Simulation summary

[vdW-DF3-opt2] Ti₃TaGa₂C₂ (No. 156), chlorine on the carbon site (ClC) (next to 6 Ti), site fraction 1/8 (remark: doubtful: it includes the strain energy of another functional's geometry): energy of substitution = 1.36 eV
[EV93] (110)-oriented YScRhPt surface (No. 99), 4.7 Å thick (remark: doubtful): near-Fermi-level density of states (DOS, window half-width ≈ 0.2 eV) = 0.728 states/eV per atom
[r2SCAN meta-GGA] (100)-oriented NbSiSb surface (No. 129), 3.6 Å thick: mean nearest-neighbor separation = 2.586 Å, slab thickness between the outermost nuclei = 2.003 Å, minimum atomic pair distance r_min = 2.416 Å
[PBEsol+D3(BJ)] NaLi2InF6 (R3), Pb substituting for Li (site 1 of 2), 1 in 8 (remark: doubtful: it includes the strain energy of another functional's geometry): energy of substitution = 4.67 eV
[r2SCAN+D4] Al₆AsSb₅ (No. 8), neutral arsenic-on-aluminum antisite (AsAl) (site 5 of 6), supercell of 48 atoms: computed largest gap near EF = 0.999 eV, computed energy separation between the highest filled and lowest empty states = 0.999 eV
[mBEEF] Nb₃Co₂RuSi₃ (No. 38): total magnetic moment per atom = 0.15 Bohr magnetons per atom
[HISS] MnGaGe (P4/nmm), Li substituting for Ga, 1 in 8: near-Fermi-level density of states (DOS, window half-width ≈ 0.4 eV) = 0.241 states/eV per atom, degree of spin polarisation around EF = 10.26 %, net spin magnetisation per cell = 32.5 μ_B, maximum atom-resolved spin moment = 4.317 μ_B
[DFT-LDA] Cu₂HgSiSe₂Te₂ (No. 39) (remark: doubtful: it includes the strain energy of another functional's geometry): E_form = -0.13 eV per atom
[r2SCAN+SOC] CaRhN (P4/mmm): atomic volume = 16.1 A^3/atom
[DFT (PBEsol)] Ag₆ZnSn₂ (No. 71): E_form = 0.03 eV per atom
[DFT (PBEsol)] SrRh2O6 (P-31m), (11-20) surface, 10.4 Å film (remark: doubtful): E_vac − EF = 5.68 eV
[HSE06 hybrid DFT] (100)-oriented YAsO surface (No. 44), 7.8 Å thick: computed band gap = 0.00 eV